DFT results

Boltzmann equation in r²SCAN gives Ca$_2$ZrO$_4$ (space group Pbam) a coherence fraction κ$_C$/(κ$_P$ + κ$_C$) at room temperature from r2SCAN BTE calculations of 5.11 %, a ratio of maximum to minimum directional lattice thermal conductivity at room temperature from the Boltzmann transport equation with the r2SCAN functional of 2.07, a minimum over directions of the lattice thermal conductivity κ$_l$ at room temperature from r2SCAN Boltzmann transport of 6.44 W m⁻¹ K⁻¹, an average phonon linewidth-to-frequency ratio at room temperature from the Boltzmann transport equation with r2SCAN of 2.01 % and a lattice thermal conductivity (κ$_{xx}$ + κ$_{yy}$ + κ$_{zz}$)/3 at room temperature in r2SCAN of 8.86 W m⁻¹ K⁻¹.